zinc-blende GaP (space group F-43m), interstitial Ga, charge 0, spin 1/2, about Cs symmetry, nucleus: P with 4 Ga at 2.33 to 2.36 Å, 5.16 Å from the atom with the most spin
functional: r²SCAN on HSE06 geometries
remark: this charge is never the stable one; the state is in doubt; the isotropic part lacks core polarization
isotropic ³¹P hyperfine coupling constant: 54.9 MHz
axial hyperfine parameter b of phosphorus-31 (with A∥ = a + 2b): 4.16 MHz